Calculated properties

* gaseous Se(SMe)2, name: bis(methanethiolato)selenium: ωB97X-D3(BJ) zero-point energy 2.164 eV
* gaseous MoCl(CO)4⁺, singlet, cation of: tetracarbonylchloromolybdenum: ωB97X-D3(BJ) (remark: a ground state's spin is unsure) zero-point energy 0.955 eV
* gaseous GeCl2(NEt2), name: dichloro(diethylamido)germanium: ωB97X-D3(BJ) zero-point energy 3.886 eV
* gaseous Se(NMe2)(OH), name: (dimethylamido)(hydroxo)selenium: ωB97X-D3(BJ) zero-point energy 2.653 eV
* gaseous Rh(C2H4)⁻, singlet, anion of: (ethylene)rhodium: ωB97X-D3(BJ) zero-point energy 1.414 eV, lowest harmonic vibrational wavenumber 480 cm-1, harmonic wavenumber of the highest-frequency mode 3136 cm-1
* gaseous RhCp(chd), name: (1,3-cyclohexadiene)(cyclopentadienyl)rhodium: ωB97X-D3(BJ) zero-point energy 5.756 eV
* gaseous TaHCl3, name: trichlorohydridotantalum: ωB97X-D3(BJ) zero-point energy 0.273 eV, lowest harmonic vibrational wavenumber 85 cm-1, harmonic wavenumber of the highest-frequency mode 1968 cm-1
* gaseous MoCp2Me⁻, singlet, anion of: bis(cyclopentadienyl)(methyl)molybdenum: ωB97X-D3(BJ) zero-point energy 5.540 eV
* gaseous SnMe3(NCO)⁺, doublet, cation of: (isocyanato)trimethyltin: ωB97X-D3(BJ) zero-point energy 3.264 eV
* gaseous Ni(CO)(PF3)⁻, doublet, anion of: carbonyl(trifluorophosphine)nickel: ωB97X-D3(BJ) zero-point energy 0.447 eV, lowest harmonic vibrational wavenumber 17 cm-1, harmonic wavenumber of the highest-frequency mode 1951 cm-1
* gaseous Mn(MeCp)(CO)3, name: tricarbonyl(methylcyclopentadienyl)manganese: ωB97X-D3(BJ) zero-point energy 3.830 eV
* gaseous AlMePh⁺, singlet, cation of: methyl(phenyl)aluminium: ωB97X-D3(BJ) zero-point energy 3.471 eV
* gaseous In(AsH3)⁻, triplet, anion of: (arsine)indium: ωB97X-D3(BJ) zero-point energy 0.602 eV, lowest harmonic vibrational wavenumber 108 cm-1, harmonic wavenumber of the highest-frequency mode 2143 cm-1
* gaseous Ti(allyl)Cl3, name: (allyl)trichlorotitanium: ωB97X-D3(BJ) zero-point energy 2.048 eV
* gaseous MoO2Cl(OiPr)⁻, doublet, anion of: chloro(isopropoxo)dioxomolybdenum: ωB97X-D3(BJ) zero-point energy 2.873 eV
* gaseous SiMe3(OAc), name: (acetato)trimethylsilane: ωB97X-D3(BJ) zero-point energy 4.462 eV
* gaseous WH2Cl⁻, quintet, anion of: chlorodihydridotungsten: ωB97X-D3(BJ) zero-point energy 0.302 eV
* gaseous BCl2, name: boron dichloride: ωB97X-D3(BJ) zero-point energy 0.124 eV
* gaseous BeI, name: beryllium monoiodide: ωB97X-D3(BJ) zero-point energy 0.039 eV, harmonic wavenumber (ω_e) 622 cm-1
* gaseous MoF4Cl⁻, triplet, anion of: chlorotetrafluoromolybdenum: ωB97X-D3(BJ) zero-point energy 0.257 eV, lowest harmonic vibrational wavenumber 121 cm-1, harmonic wavenumber of the highest-frequency mode 678 cm-1
* gaseous SiH2(vinyl)⁻, singlet, anion of: dihydrido(vinyl)silicon: ωB97X-D3(BJ) zero-point energy 1.517 eV, lowest harmonic vibrational wavenumber 183 cm-1, harmonic wavenumber of the highest-frequency mode 3162 cm-1
* gaseous TaCl4, name: tantalum tetrachloride: ωB97X-D3(BJ) zero-point energy 0.133 eV, lowest harmonic vibrational wavenumber 72 cm-1, harmonic wavenumber of the highest-frequency mode 417 cm-1
* gaseous Mo(PMe3)⁺, sextet, cation of: (trimethylphosphine)molybdenum: ωB97X-D3(BJ) zero-point energy 3.140 eV
* gaseous ZrCp(NMe2)⁻, quartet, anion of: (cyclopentadienyl)(dimethylamido)zirconium: ωB97X-D3(BJ) (remark: a ground state's spin is unsure) zero-point energy 4.427 eV